DFT results

[r2SCAN+rVV10] methylated amorphous SiO2 (a model of SiOCH), with 2.8 Si-CH3 and 1.4 OH per nm², reaction [C2H3O2]* + RuCpEt(CO)2 → [C2H3O2]Ru(C5H5)Et(CO)* + CO (RuCpEt(CO)2 = dicarbonyl(cyclopentadienyl)(ethyl)ruthenium) at a full inhibitor layer of acetic acid (bound by AcOH + OH* → C2H3O2* + H2O; 0.7 per nm²), 1.45 nm² cell (remark: an unconfirmed saddle; one patch of a glass that a learned potential made; the slab may have a lower form): reacting Ru-O distance at the transition state = 2.55 angstrom, reacting Ru-C distance at the transition state = 2.51 angstrom
[r2SCAN+rVV10] clean W(110), reaction [C5H13O2Si]* + Ru(tmm)(CO)3 → [C5H13O2Si]Ru(tmm)(CO)2* + CO (Ru(tmm)(CO)3 = tricarbonyl(trimethylenemethane)ruthenium) at a full inhibitor layer of trimethoxy(propyl)silane (bound by Si(nPr)(OMe)3 → SiC5H13O2* + CH2O* + ½ H2; 2.0 per nm²), supercell area of 1.48 nm² (remark: an unconfirmed saddle): reacting Ru-O distance at the transition state = 2.83 angstrom, reacting Ru-C distance at the transition state = 3.16 angstrom
[r2SCAN+rVV10] bare Cu(111), reaction RuO4 → RuO3* + O* at a full inhibitor layer of hexafluoroacetylacetone (enol) (bound by Hhfac → C5HO2F6* + ½ H2; 2.7 per nm²), 1.48 nm² cell (remark: an unconfirmed saddle; the inhibitors move aside, over an unknown barrier): reacting Ru-O distance at the transition state = 2.50 angstrom, reacting Ru-Cu distance at the transition state = 2.92 angstrom, reacting O-Cu distance at the transition state = 1.91 angstrom
[r2SCAN+rVV10] bare TiN(100) surface, reaction [CH3O]* + Ru(EtCp)2 → EtCp* + [CH3O]Ru(EtCp)* (Ru(EtCp)2 = bis(ethylcyclopentadienyl)ruthenium) at a full inhibitor layer of trimethoxy(phenyl)silane (bound by SiPh(OMe)3 → SiC8H11O2* + CH3O*; 1.1 per nm²), less one molecule per cell,, supercell area of 1.78 nm² (remark: an unconfirmed saddle; its electronic state is in doubt): reacting Ru-O distance at the transition state = 2.79 angstrom, reacting C-Ti distance at the transition state = 2.84 angstrom, d(Ru–C)_TS, shortest of 5 reacting pairs = 2.23 angstrom, transition-state Ru···C separation, maximum of 5 reacting pairs = 2.91 angstrom
[r2SCAN+rVV10] amorphous Si3N4 with 4.3 NH2 and 4.3 NH per nm², reaction [C5H7O2]* + Ru(dmbd)(CO)3 → [C5H7O2]Ru(dmbd)(CO)2* + CO (Ru(dmbd)(CO)3 = tricarbonyl(2,3-dimethylbutadiene)ruthenium) at a full inhibitor layer of acetylacetone (enol) (bound by Hacac + NH2* → C5H7O2* + NH3; 3.4 per nm²), less one molecule per cell,, 1.16 nm² cell (remark: an unconfirmed saddle; one patch of a glass that a learned potential made; the slab has a lower form): reacting Ru-O distance at the transition state = 2.66 angstrom, reacting Ru-C distance at the transition state = 2.52 angstrom
[r2SCAN+rVV10] amorphous TiO2 with 4.1 OH per nm², reaction Ru(tmm)(CO)3 → Ru(tmm)(CO)2* + CO (Ru(tmm)(CO)3 = tricarbonyl(trimethylenemethane)ruthenium) at a full inhibitor layer of bis(dimethylamino)dimethylsilane (bound by SiMe2(NMe2)2 + H* → SiC4H12N* + C2H7N; 2.0 per nm²), 1.46 nm² cell (remark: one patch of a glass that a learned potential made): reacting Ru-O distance at the transition state = 2.63 angstrom, reacting Ru-C distance at the transition state = 2.53 angstrom
[r2SCAN+rVV10] amorphous Al2O3 with 7.2 OH per nm², reaction Ru(tmm)(CO)3 → Ru(tmm)(CO)2* + CO (Ru(tmm)(CO)3 = tricarbonyl(trimethylenemethane)ruthenium) at a full inhibitor layer of (dimethylamino)trimethylsilane (bound by SiMe3(NMe2) + H* → SiC3H9* + C2H7N; 2.7 per nm²), less one molecule per cell,, 1.11 nm² cell (remark: one patch of a glass that a learned potential made; the slab has a lower form): reacting Ru-O distance at the transition state = 2.71 angstrom, reacting Ru-C distance at the transition state = 2.89 angstrom
[r2SCAN+rVV10] wurtzite CoO(0001) with 5.7 bridging OH per nm² (a model of cobalt's native oxide), reaction [C2H3O2]* + Ru(tmm)(CO)3 → [C2H3O2]Ru(tmm)(CO)2* + CO (Ru(tmm)(CO)3 = tricarbonyl(trimethylenemethane)ruthenium) at a full inhibitor layer of acetic acid (bound by AcOH + OH* → C2H3O2* + H2O; 5.7 per nm²), less one molecule per cell,, 1.40 nm² cell (remark: an unconfirmed saddle): reacting Ru-O distance at the transition state = 2.69 angstrom, reacting Ru-C distance at the transition state = 2.85 angstrom
[r2SCAN+rVV10] amorphous WO3 with 4.1 OH/nm² (model of the native oxide on W), reaction Ru(tmm)(CO)3 → Ru(tmm)(CO)2* + CO (Ru(tmm)(CO)3 = tricarbonyl(trimethylenemethane)ruthenium) at a full inhibitor layer of butylphosphonic acid (bound by BuPO3H2 + OH* → PC4H10O3* + H2O; 1.4 per nm²), less one molecule per cell,, supercell area of 1.46 nm² (remark: an unconfirmed saddle; one patch of a glass that a learned potential made): reacting Ru-O distance at the transition state = 2.65 angstrom, reacting Ru-C distance at the transition state = 2.61 angstrom
[r2SCAN+rVV10] Cu2O(100) with 5.6 bridging OH/nm² (model of native copper oxide), reaction [C2H3O2]* + Ru(tmm)(CO)3 → [C2H3O2]Ru(tmm)(CO)2* + CO (Ru(tmm)(CO)3 = tricarbonyl(trimethylenemethane)ruthenium) at a full inhibitor layer of acetic acid (bound by AcOH + OH* → C2H3O2* + H2O; 5.6 per nm²), less one molecule per cell,, supercell area of 1.43 nm² (remark: an unconfirmed saddle): reacting Ru-O distance at the transition state = 2.67 angstrom, reacting Ru-C distance at the transition state = 2.68 angstrom
[r2SCAN+rVV10] amorphous HfO2 with 6.7×10¹⁴ OH/cm², reaction [C5H13O2Si]* + Ru(tmm)(CO)3 → [C5H13O2Si]Ru(tmm)(CO)2* + CO (Ru(tmm)(CO)3 = tricarbonyl(trimethylenemethane)ruthenium) at a full inhibitor layer of trimethoxy(propyl)silane (bound by Si(nPr)(OMe)3 + H* → SiC5H13O2* + CH4O; 2.5 per nm²), supercell area of 1.19 nm² (remark: one patch of a glass that a learned potential made): reacting Ru-O distance at the transition state = 2.74 angstrom, reacting Ru-C distance at the transition state = 2.77 angstrom
[r2SCAN+rVV10] clean Ru(0001), reaction RuO4 → RuO3* + O* at a full inhibitor layer of trimethylamine (bound by NMe3 → C3H8N* + ½ H2; 3.2 per nm²), less one molecule per cell,, supercell area of 1.57 nm² (remark: an unconfirmed saddle): shorter reacting Ru-O distance at the transition state = 2.04 angstrom, longer active Ru-O distance in the transition state = 2.30 angstrom
[r2SCAN+rVV10] hydroxylated monoclinic ZrO2(-111), with 4.5 bridging OH per nm², reaction [C2H3O2]* + Ru(tmm)(CO)3 → [C2H3O2]Ru(tmm)(CO)2* + CO (Ru(tmm)(CO)3 = tricarbonyl(trimethylenemethane)ruthenium) at a full inhibitor layer of acetic acid (bound by AcOH + OH* → C2H3O2* + H2O; 4.5 per nm²), 1.33 nm² cell: reacting Ru-O distance at the transition state = 2.69 angstrom, reacting Ru-C distance at the transition state = 2.85 angstrom
[r2SCAN+rVV10] amorphous Ta2O5 with 4.7×10¹⁴ OH/cm², reaction Ru(tmm)(CO)3 → Ru(tmm)(CO)2* + CO (Ru(tmm)(CO)3 = tricarbonyl(trimethylenemethane)ruthenium) at a full inhibitor layer of acetic acid (bound by AcOH + OH* → C2H3O2* + H2O; 3.9 per nm²), supercell area of 1.27 nm² (remark: an unconfirmed saddle; one patch of a glass that a learned potential made; the reference layer relaxed to a lower form; the slab has a lower form): reacting Ru-O distance at the transition state = 2.73 angstrom, reacting Ru-C distance at the transition state = 2.90 angstrom